r²SCAN run on La7N32Nb16 (Cm, monoclinic) finished: formation energy = -1.3 eV per atom
HSE run on AgBi11O28Ta4 (P1, triclinic) finished: formation energy = -1.6 eV per atom
r²SCAN run on Ca14NaO32Ru (Imm2, orthorhombic) finished: formation energy = -1.9 eV per atom
r²SCAN run on Co3Ga2 (P4/mmm, tetragonal) finished: formation energy = -0.1 eV per atom
HSE run on Al3La5O18Ti3 (C2/m, monoclinic) finished: formation energy = -3.4 eV per atom
r²SCAN run on COTi3 (P3_112, trigonal) finished: formation energy = -1.6 eV per atom
r2SCAN+U run on Cu2Ni4(TeO6)(TeO3)2 (P-1) finished: formation energy = -1.1 eV per atom
r2SCAN+rVV10 run on INi2Si2Y2 (I4/mmm, tetragonal) finished: formation energy = -0.8 eV per atom
r²SCAN run on O12Rh2S3 (R-3, rhombohedral) finished: formation energy = -1.2 eV per atom
r2SCAN+rVV10 run on Si6Se (Cmcm) finished: formation energy = -0.1 eV per atom
r2SCANh run on Ag8CuMg15Ga7TiS32 (P1) finished: formation energy = -1.2 eV per atom
r2SCAN+rVV10 run on ordered Rb0.5Na0.25Li0.25SrI3 (C2/m, monoclinic) finished: formation energy = -1.8 eV per atom
HSE run on Li10MgO16P4 (Pm, monoclinic) finished: formation energy = -2.5 eV per atom
r²SCAN run on Hf3N2Sn2 (R-3m, rhombohedral) finished: formation energy = -1.1 eV per atom
r2SCAN+rVV10 run on TbRhO3 (P21/m) finished: formation energy = -2.5 eV per atom
r²SCAN run on Ac3Cu4Ge4 (Immm, orthorhombic) finished: formation energy = -0.5 eV per atom
r2SCAN+rVV10 run on AgFSSr (P4/nmm, tetragonal) finished: formation energy = -2.3 eV per atom
r2SCANh run on Y4Bi4AuRhSn6O28 (P1) finished: formation energy = -2.0 eV per atom
r²SCAN run on Ge2Ni5Si (I4/mmm, tetragonal) finished: formation energy = -0.1 eV per atom
r²SCAN run on Al2GePd2 (P-3m1, trigonal) finished: formation energy = -0.6 eV per atom
r2SCAN+U run on O4TiV (C2/m, monoclinic) finished: formation energy = -2.8 eV per atom
BEEF-vdW run on GdNaOs3Si3 (P4/nmm, tetragonal) finished: formation energy = -0.5 eV per atom
r2SCAN+rVV10 run on In3SbS6 (P21/m) finished: formation energy = -0.6 eV per atom
r²SCAN run on Hf7O16W (P1, triclinic) finished: formation energy = -3.5 eV per atom